Compound & Case & Method & Remark & Initial-state ΔBE(O 1s) vs. the O mean in the defect-free film [eV] & Initial-state O 1s core-level binding energy shift relative to the same atom in the defect-free structure [eV] \\
\hline
amorphous InGaZnO4 of low density (4.75 g/cm³) & O atom (bonded to 1 In and 2 Ga; 3.33 Å from the defect) at interstitial H (charge +1; as a hydroxyl; nearest metals Ga at 2.3 Å, Ga at 2.6 Å, In at 2.7 Å, Ga at 2.9 Å and Ga at 3.1 Å) & DFT-r2SCAN & not checked against measurements; a learned potential made the glass; includes a lasting rearrangement of the glass; without the cell's charged background, about 0.2 eV higher per unit of positive charge; with the core hole its sign may differ & 0.12 & 0.37 \\